Computed values

We ran MACE-MPA-0 (machine-learned potential) on BeMg₃Te₄ (space group I4̄2m) and found that its bulk modulus K is 46 GPa.
When ordered AgAlS₀.₅Se₁.₅ (space group C2) is calculated with PBEsol, the bulk modulus K is 48 GPa.
When TaZr₂Ge₆ (space group C222) is calculated with PBEsol, the bulk modulus K is 138 GPa.
We ran PET-OMAD-S (machine-learned potential) on BaAgIn₂ (space group R3m) and found that its bulk modulus K is 37 GPa.
We ran PET-OMAD-S (machine-learned potential) on ordered GaAs₀.₅P₀.₅ (space group Cm) and found that its bulk modulus K is 70 GPa.
We ran PBEsol on ScCdAg₂ (space group P4mm) and found that its bulk modulus K is 92 GPa.
We ran LDA on LaSeO₃Cl (space group P2₁/m) and found that its bulk modulus K is 41 GPa.
When KRbCaZn₂Se₄ (space group Cm) is calculated with PBEsol, the bulk modulus K is 28 GPa.
When Mg₃Zn₃S₂Te₄ (space group P1) is calculated with PET-OMat-S+D3(BJ) (machine-learned potential), the bulk modulus K is 48 GPa.
We ran PBEsol on CsKLi₂ZrSe₄ (space group P2) and found that its bulk modulus K is 16 GPa.
When YTeO (space group Cmce) is calculated with PBEsol, the bulk modulus K is 89 GPa.
When PtAl4Si (space group P4/mmm) is calculated with PET-OMat-S (machine-learned potential), the bulk modulus K is 91 GPa.